Computed values

Formula & Symmetry & Case & Theory & Average lattice thermal conductivity at 300 K for a grain size of 20 nm (BTE, r2SCAN, atomic mass of one element modified) [W m-1 K-1] \\
\hline
Al$_2$SiO$_5$ & No. 58 & temperature: 300, grain: 20, mass of: Al, mass: 9.0 & Boltzmann equation in r2SCAN, with Al's mass set to 9 & 5.12 \\
GeSiO4 & Cmmm & temperature: 300, grain: 20, mass of: Si, mass: 72.6 & Boltzmann equation in r2SCAN, with Si's mass set to 72.6 & 14.34 \\
AlAsO4 & I41md & temperature: 300, grain: 20, mass of: Al, mass: 74.9 & Boltzmann equation in r2SCAN, with Al's mass set to 74.9 & 8.90 \\
calcia (CaO) & No. 194 & temperature: 300, grain: 20, mass of: O, mass: 24.0 & Boltzmann equation in r2SCAN, with O's mass set to 24 & 12.75 \\
AlSi$_2$ON$_3$ & No. 11 & temperature: 300, grain: 20, mass of: Al, mass: 9.0 & Boltzmann equation in r2SCAN, with Al's mass set to 9 & 22.02 \\
AlLaLiSbO$_6$ & No. 149 & temperature: 300, grain: 20, mass of: Li, mass: 1.0 & Boltzmann equation in r2SCAN, with Li's mass set to 1 & 2.73 \\
AlBN2 & I-42d & temperature: 300, grain: 20, mass of: B, mass: 27.0 & Boltzmann equation in r2SCAN, with B's mass set to 27 & 18.68 \\
ScAlB$_2$O$_6$ & No. 148 & temperature: 300, grain: 20, mass of: Al, mass: 45.0 & Boltzmann equation in r2SCAN, with Al's mass set to 45 & 7.25 \\